1. Ba2Bi3O2Sr4 (I4/mmm, No. 139): DFT-PBEsol volume 31.8 Å³ per atom
2. Ni2SbSn (Pmmn, No. 59): DFT-r2SCAN volume 17.0 Å³ per atom
3. InLaRh (P-62m, No. 189): PET-OMat-S (machine-learned potential) volume 23.6 Å³ per atom
4. CaYLi2Pb2 (C2/m): DFT-r2SCAN volume 25.1 Å³ per atom